Calculated properties

Within r2SCAN, GaSbO4 (space group P21/c) is found to have an E above hull of 0.0 meV atom⁻¹, an atomization energy per atom of 4.59 eV/atom, a calculated density of 6.54 g/cm³ and a formation energy E_f calculated with spin–orbit coupling (SOC) of -1.788 eV/atom. Experiment gives GaSbO4 (rutile, P42/mnm) a density of 6.54 g/cm³.

AuLaGe (space group P63mc, No. 186) was studied in r2SCAN, where its ε2^inter(0.5 eV) equals 6.0, its ε2^inter(0.75 eV) equals 5.9, its ε2^inter(1 eV) equals 14, its ε2^inter(1.25 eV) equals 54, its ε2^inter(1.5 eV) equals 33 and its ε2^inter(2 eV) equals 16.

Within r2SCAN, Ir2PdMgO6 (space group Cmmm, No. 65) is found to have an ε2^inter(3 eV) of 6.6 and an ε2^inter(5 eV) of 5.2.

Na3H5Se4O16 (space group P-1, No. 2) was studied in r2SCAN, where its average Bader charge of Na equals 0.91 e, its average Bader charge of H equals 0.66 e, its average Bader charge of Se equals 2.98 e and its average Bader charge of O equals -1.12 e.

Sc4C2SbTe (space group P-6m2, No. 187) was studied in r2SCAN, where its average Bader charge of Sc equals 1.67 e, its average Bader charge of C equals -2.24 e, its average Bader charge of Sb equals -1.09 e and its average Bader charge of Te equals -1.10 e.

BaAuSF (space group Cmme) was studied in r2SCAN, where its stiffness matrix element C11 equals 77.1 GPa, its stiffness matrix element C12 equals 34.1 GPa, its stiffness matrix element C13 equals 56.0 GPa, its stiffness matrix element C22 equals 75.1 GPa, its stiffness matrix element C23 equals 34.0 GPa and its stiffness matrix element C33 equals 78.9 GPa.

Fe8ZrSc3 (space group R3m, No. 160) was studied in r2SCAN, where its net spin moment equals 1.1 μB per atom.

Y3SiO (space group Pnma) was studied in r2SCAN, where its ΔEf equals -1.6 eV/atom.

Zn3AuPdNiZr3 (space group P-6, No. 174) was studied in r2SCAN, where its Drude plasma frequency equals 3.11 eV, its √⟨v_F²⟩ equals 3.09 ×10⁵ m/s, its ρλ equals 16.9 ×10⁻¹⁶ Ω m², its ωp,min equals 2.12 eV, its largest principal value of ωp equals 4.47 eV and its best-axis ρλ equals 8.61 ×10⁻¹⁶ Ω m².

Within r2SCAN, GaOF (space group P21/c, No. 14) is found to have a per-atom electron population of the occupied Ga(4s) states of 0.5, a normalized first moment of the occupied Ga 4s projected density of states about the VBM of -5.59 eV, a per-atom electron population of the occupied Ga(4p) states of 0.7, a normalized first moment of the occupied Ga 4p projected density of states about the VBM of -3.44 eV, a per-atom electron population of the occupied O(2p) states of 5.0 and a normalized first moment of the occupied O 2p projected density of states about the VBM of -1.74 eV.

Al3Ir4Ta (space group P4/mmm, No. 123) was studied in r2SCAN, where its volume-normalized absorption cross section of a small nanosphere in water (400–700 nm) equals 13 μm²/μm³ and its volume-normalized absorption cross section of a small nanosphere in water (700–1350 nm) equals 8.1 μm²/μm³.

TaCrO4 (space group I41md, No. 109) was studied in r2SCAN+U, where its conduction-band effective mass parallel to the ab plane equals 2.8 m₀ and its electron m* (∥ c) equals 3.0 m₀.